DFT results

| Crystal | Case | Theory | Remark | d(O_ads–Ti_surf), shortest [Å] | z-position of the precursor Ru relative to the top heavy atom of the undisturbed layer [Å] | net Bader charge of the adsorbed molecule [e] |
|---|---|---|---|---|---|---|
| bare TiN(100) slab | tricarbonyl(trimethylenemethane)ruthenium adsorbed on a full inhibitor layer of 1,3-diisopropylimidazol-2-ylidene (bound by IiPr → C9H15N2* + ½ H2; 1.7 per nm²), simulation cell cross-section 1.78 nm² | r2SCAN+rVV10 | its electronic state is in doubt | 2.45 | 0.7 | -0.11 |
| bare TiC(100) slab | tricarbonyl(trimethylenemethane)ruthenium adsorbed on a full inhibitor layer of butanethiol (bound by BuSH → C4H9S* + H*; 2.5 per nm²), simulation cell cross-section 1.21 nm² | r2SCAN+rVV10 | - | 2.64 | 0.9 | -0.06 |